DFT results

According to HSE06 (relaxed in HSE06), a substitutional nitrogen impurity (N_O) in amorphous In-Ga-Zn-O of composition In:Ga:Zn = 1:1:2 (first coordination shell of the O site before defect formation: Zn 1.98 Å, In 2.11 Å, Zn 2.13 Å, In 2.21 Å) (remark: a learned potential made the glass; not checked against measurements, and a related check on crystals missed; one site in one model) has a transition level above valence band (+1/-1) of 1.55 eV.

At the RPBE ΔSCF on r²SCAN+rVV10 geometries level, a C atom (bonded to 2 H and 2 C; C-C 1.52 Å) of intact adsorbed BuSH on bare Rh(111) surface (areal coverage of 1.01 per square nanometer) (remark: its lab check passed, but had no case like this; at best metastable, as a reacted form is lower) shows a core-level C 1s binding energy (from the Fermi level, calibrated to one measured line) of 284.58 eV.

According to HSE06 on r²SCAN+rVV10 geometries, Ca/Mo co-doped orthorhombic Pbcn HfO2 with 6.25% Ca and 6.25% Mo on the cation sites (0 GPa, Hf28Ca2Mo2O64 quasirandom supercell, single configuration) (remark: not checked against measurements) has an energy relative to the polar Pca21 phase of -19.2 meV per formula unit.

According to HSE, aluminum replacing indium in zincblende indium monophosphide (space group F-43m) (neutral charge state) has a distance from Al to P (the 4 nearest P) of 2.41 Å and a stretching force constant between Al and P (the 4 nearest P) of 5.2 eV/Å².

At the r²SCAN ΔSCF on r²SCAN+rVV10 geometries level, a C atom (bonded to 3 H and N; one of 2 alike) of intact adsorbed SiMe3(NMe2) on bare Co(0001) surface (areal coverage of 1.19 per square nanometer) (remark: its lab check passed, but had no case like this) shows a core-level C 1s binding energy (from the Fermi level, calibrated to one measured line) of 285.53 eV.

According to r²SCAN+rVV10, MgCp2 adsorbed on Si0.5Ge0.5(100)-(2×1), with one H on each dimer atom (molecularly adsorbed at 0.82 per nm²) (remark: not checked against measurements; one random arrangement of the alloy) has an adsorption energy (negative if bound) of -0.50 eV.

According to LC-ωPBE-D3(BJ)/SMD//B3LYP-D4 with no outer waters, the aqueous conversion of [WO2(HPO4)(H2PO4)(OH)(H2O)]²⁻ (distorted octahedral, singlet, ligand bound by 2 phosphoryl O, protonated at phosphoryl O ×3) to [WO2(HPO4)2]²⁻ (octahedral, singlet, ligand bound by 4 phosphoryl O, protonated at phosphoryl O ×2) (balanced by liquid water; ligand, in any protonation state: phosphate) (remark: not checked against measurements) has a standard Gibbs energy change at 25 °C of 4.0 kJ/mol.

According to DD-RSH-CAM, silicon replacing oxygen in alpha-beryllium monoxide (remark: not converged with the cell's size; an unsure finite-size correction; the host's gap may be too wide) has a transition level above valence band (+6/+4) of 3.58 eV and a transition level below conduction band (+6/+4) of 8.09 eV.

According to r²SCAN+rVV10, monoclinic P21/c HfO2 (coherent with the (011) plane of the polar phase at +3% biaxial strain, in its own most stable orientation) has an effective coordination number of Hf of 6.8, a mean bond length of Hf of 2.130 Å, an effective coordination number of O of 3.4 and a mean bond length of O of 2.127 Å.

At the HSE06 ΔSCF on r²SCAN geometries level, In on Si's site next to interstitial Cu in diamond cubic Si (space group Fd-3m) (charge 0, atom: Si with 3 Si at 2.33 to 2.36 Å, 1 Cu at 2.41 Å and 1 In at 2.60 Å, 2.4 Å from the defect) (remark: such values missed their lab check; one k-point can split like atoms by about 0.3 eV; the frozen core may make Si's shifts 10 to 20% too large) shows a core-level Si 2p binding-energy shift (relative to the perfect crystal) of -0.29 eV.

According to ωB97M-V/SMD//B3LYP-D4, the reaction of HCl with In(OH)2(H2O)–SbH2 (model compound for InSb) that cleaves the In–Sb linkage in aqueous solution (pathway via initial coordination of the entering group to the metal, an alternative to the lowest one located, 3 additional explicit waters, preassembled etchant at 1 mol/L) (remark: this method missed its lab check; the vibrations don't confirm a saddle; the metal has fewer neighbors than in many solids, so may react far more easily than its film; the metal may hold too few waters; ωB97M-V's barriers on metals are below measured ones) has a Gibbs energy barrier at 25 °C (largest rise from the reactants or any minimum reached first) of 145.3 kJ/mol.

According to harmonic transition-state theory on RPBE//rev-vdW-DF2, the reaction Ir(Me-amd)(CO)2* + H* → Ir(CO)2* + HMe-amd* on Si-terminated IrSi(011) (axes b < a < c) (HMe-amd: N,N'-dimethylacetamidine, Me-amd: N,N'-dimethylacetamidinate) has a log10 of the forward rate constant in s⁻¹ (200 °C, per site at unit coverages) of 8.6, a log10 of the forward rate constant in s⁻¹ (300 °C, per site at unit coverages) of 9.3, a log10 of the forward rate constant in s⁻¹ (400 °C, per site at unit coverages) of 9.8 and a log10 of the backward rate constant in s⁻¹ (300 °C, per site at unit coverages) of -1.8.

At the r²SCAN ΔSCF on r²SCAN+rVV10 geometries level, a surface O atom (bonded to 3 Ru, and to Mo of the adsorbate; level with the adsorbate-free surface's top heavy atom) beside intact adsorbed MoCl5 on Ru(0001)-(2×2) with 0.25 ML of O in hcp sites (areal coverage of 0.99 per square nanometer) (remark: its lab check passed, but had no case like this; at best metastable, as a reacted form is lower) shows a core-level O 1s binding energy (from the Fermi level, calibrated to one measured line) of 530.78 eV.

According to PBE0-D3(BJ)//ωB97X-D3(BJ), the gas-phase dissociative ionization e⁻ + ZnCl(OMe) → ZnCl⁺ + OCH3 + 2 e⁻ (remark: not checked against measurements) has a thermochemical threshold energy at 0 K of 12.22 eV.

At the PW6B95-D3(BJ)//ωB97X-D3(BJ) level, the encounter complex in the gas-phase protolytic reaction of RhCl(CO)2 with H2O2 yielding Rh(OOH)(CO)2 and HCl (multiplicity = 1) (remark: not checked against measurements) shows an enthalpy at 298 K relative to the separated reactants of -100.0 kJ/mol.

According to rev-vdW-DF2, the reaction Mo(EtCp)* → Mo(cyclo[C(CHCH3)CHCHCHCH])* + H* on Mo(110) (remark: this method missed its lab check) has an activation barrier from the adsorbed reactant of 0.27 eV.

At the GGA-PBEsol level, wurtzite-structure Ga0.75Sc0.25N with 12.5% of its cation sites occupied by Gd (0 GPa, Ga30Sc12Gd6N48 quasirandom supercell, single configuration) (remark: the same calculation in r2SCAN+rVV10 missed its lab check) shows an optical permittivity perpendicular to c of 6.49 and an optical permittivity along c of 6.73.

According to GGA-PBEsol, a symmetric Σ7 (321)[-111] tilt grain boundary in RuAl (CsCl structure) decorated with Si on Al sites (solute coverage of 1.0 nm⁻²) (remark: not checked against measurements) has a segregation energy from the same sort of site in bulk RuAl (negative if bound) (most stable site) of -0.23 eV.

According to GGA-PBEsol, a 4-atom Ru cluster on θ-TaN(0001), with a full layer of NH in the places of the next N (unreacted with the surface) (remark: the same calculation in r2SCAN+rVV10 missed its lab check; a lower flat form between the capping groups may have been missed; rests on an intact structure that is metastable against reacting with the surface; an idealized termination) has an energy of the heaped or upright form less the flat-lying form of -2.95 eV.

At the HSE06 on r²SCAN geometries level, an In atom (bonded to 5 O; 3.52 Å from the defect) at interstitial H (charge -1; as a hydroxyl; nearest metals In at 2.3 Å, Zn at 2.4 Å, In at 2.6 Å, In at 2.7 Å and In at 3.4 Å) in a-In–Ga–Zn–O with cation ratio In:Ga:Zn = 4:1:1 (remark: such values missed their lab check, which had only other elements; a learned potential made the glass; it may ionize in a larger cell; metals trap two of the electrons, and in HSE06 such forms are almost never as stable as charge +1; includes a lasting rearrangement of the glass) shows a quadrupole coupling C_Q of ¹¹⁵In of -109 MHz.

At the HSE level, interstitial H in MgO (space group Fm-3m) (in its lowest form at each charge) (remark: not checked against measurements) shows a transition level above the valence band top at a hydrostatic volume change of -1.5% (+1/-1) of 4.892 eV, a transition level above the valence band top at a hydrostatic volume change of +1.5% (+1/-1) of 4.790 eV, a transition level above the valence band top at -2% biaxial strain in the (001) plane in the most favourable orientation (+1/-1) of 4.855 eV, a transition level above the valence band top at +2% biaxial strain in the (001) plane in the most favourable orientation (+1/-1) of 4.701 eV, a transition level above the valence band top at -1% strain under uniaxial stress along [110] in the most favourable orientation (+1/-1) of 4.838 eV and a transition level above the valence band top at +1% strain under uniaxial stress along [110] in the most favourable orientation (+1/-1) of 4.783 eV.

At the CCSD(T)//ωB97X-D3(BJ) level, the gas-phase dissociative electron attachment e⁻ + SH(NEt2) → S(NEt2)⁻ + H (remark: not checked against measurements) shows a thermochemical threshold energy at 0 K of 1.60 eV.

At the r²SCAN level, TiSi2 (titanium disilicide) (space group Fddd) (C54 cell with b < a < c, fully relaxed shear deformation in the (001)[010] slip system) shows a shear modulus (at small strain) of 120 GPa.

At the GGA-PBEsol level, Cu20Si80 with an amorphous structure (quenched from the melt) (remark: not fully relaxed; a learned potential made the glass) shows a typical distance from Cu to the nearest Cu of 2.50 Å, a typical distance from Cu to the nearest Si of 2.35 Å and a typical distance from Si to the nearest Si of 2.34 Å.